We ran PET-MAD-S 1.6 (machine-learned potential) on AlRh6Si4 (space group P-6m2) and found that its elastic modulus C44 is 91.82 GPa, its Hill-averaged Poisson ratio is 0.355, its polycrystalline longitudinal sound velocity is 5.928 km s⁻¹, its polycrystalline shear wave velocity is 2.809 km s⁻¹ and its Debye temperature (elastic) is 391.9 K. When Mg3InN3 (space group P4/mmm) is calculated with PBEsol+SOC, the calculated bandgap is 0.00 eV. When ordered NaIn0.5Ga0.5H2 (space group Amm2) is calculated with r2SCAN+D4 (remark: doubtful: it includes the strain energy of another functional's geometry), the E_f is -0.16 eV atom⁻¹. We ran r²SCAN on Cu3VS2Te2 (space group Cmm2) and found that its volume is 22.5 Å³ per atom. When La3AuCu2 (space group P4/mmm) is calculated with GGA-PBEsol (remark: without LO-TO splitting), the highest Γ-point phonon frequency is 111 cm-1. We ran MS-PBEl on In2GaN2As (space group P3m1) and found that its calculated bandgap is 0.00 eV. When CaMgVI6 (space group P312) (-1% isotropic strain within the (0001) plane) is calculated with MACE-MPA-0+D3(BJ) (machine-learned potential), the lowest ω_opt(Γ) (< 0 if imaginary) is 46.22 cm-1. We ran GGA-PBEsol on Ba2RuSnO6 (space group P4/mmm) and found that its lowest ω_opt(Γ) (< 0 if imaginary) is 92.41 cm-1.